First-principles data

RPBE ΔSCF on r2SCAN+rVV10 geometries predicts that a surface Co atom (bonded to 9 Co, and to C of the adsorbate; 0.2 Å above the adsorbate-free surface's top heavy atom) beside intact adsorbed MgCp2 on uncovered (0001) face of cobalt (coverage 1.19 per nm²) (remark: its lab check passed, but had no case like this; partly dissociated, with a bond stretched by over 18%; its calibration, in a metal, may not carry over; at best metastable, as a reacted form is lower; about the mean of a spin-split line) has a Co 2p3/2 binding energy (referenced to the Fermi level, calibrated to one measured line) of 778.10 eV.
r2SCAN ΔSCF on r2SCAN+rVV10 geometries gives a Co atom (in C12H10Co2O6; bonded to 6 C) of reacted dicobalt hexacarbonyl tert-butylacetylene (rearranged) on clean AlN(10-10) (coverage 0.59 per nm²) (remark: its lab check passed, but had no case like this; its calibration, in a metal, may not carry over; other products may be lower; less sure, as electrons probably drifted into a level that the hole pulls down; less sure for a transition metal in a compound) a BE(Co 2p3/2) relative to E_vac of the surface prior to adsorption (single-line experimental calibration) of 785.89 eV.
r2SCAN ΔSCF on r2SCAN+rVV10 geometries gives a Co atom (in a molecule with no bond to the surface; bonded to 7 C) of intact adsorbed CoCp(CO)2 on amorphous InGaZnO4 with 6.9 OH groups/nm² (coverage 0.86 per nm²) (remark: its lab check passed, but had no case like this; one small patch, and a learned potential made the glass; the surface is metastable, as it has a lower form; its calibration, in a metal, may not carry over; less sure for a transition metal in a compound) a BE(Co 2p3/2) relative to E_vac of the surface prior to adsorption (single-line experimental calibration) of 786.17 eV.
PBEsol ΔSCF on r2SCAN+rVV10 geometries gives a Co atom (bonded to H and 6 C, and to 2 Si of the surface) of intact adsorbed CoCp2 on clean NiSi(010) surface (indexed in Pnma with b as the shortest axis) (coverage 0.89 per nm²) (remark: its lab check passed, but had no case like this; the thin slab distorts; the surface is metastable, as it has a lower form; partly dissociated, with a bond stretched by over 18%; its calibration, in a metal, may not carry over; a bond of the surface opens; less sure for a transition metal in a compound) a Co 2p3/2 binding energy (referenced to the Fermi level, calibrated to one measured line) of 778.68 eV.
HSE06 ΔSCF on r2SCAN+rVV10 geometries gives a Co atom (bonded to 5 C and Co; one of 2 alike) of intact adsorbed dicobalt hexacarbonyl tert-butylacetylene on hydroxylated monoclinic HfO2(-111), with 2.3 terminal OH and 2.3 bridging OH per nm² (coverage 0.76 per nm²) (remark: its lab check passed, but had no case like this; its calibration, in a metal, may not carry over; less sure, as electrons probably drifted into a level that the hole pulls down; less sure for a transition metal in a compound) a BE(Co 2p3/2) relative to E_vac of the surface prior to adsorption (single-line experimental calibration) of 786.40 eV.
RPBE ΔSCF on r2SCAN+rVV10 geometries predicts that a Co atom (bonded to H, 4 C and Co, and to Rh of the surface) of intact adsorbed dicobalt hexacarbonyl tert-butylacetylene on uncovered (111) face of rhodium (coverage 1.01 per nm²) (remark: its lab check passed, but had no case like this; partly dissociated, with a bond stretched by over 18%; its calibration, in a metal, may not carry over; at best metastable, as a reacted form is lower; less sure for a transition metal in a compound) has a Co 2p3/2 binding energy (referenced to the Fermi level, calibrated to one measured line) of 778.87 eV.